Calculated properties

r2SCAN gives YMgZn11 (C2/m) a resistivity times mean free path along worst axis of 21.3 ×10⁻¹⁶ Ω m².
r2SCAN predicts that Mg3Al11 (Immm) has a resistivity times mean free path along worst axis of 12.1 ×10⁻¹⁶ Ω m².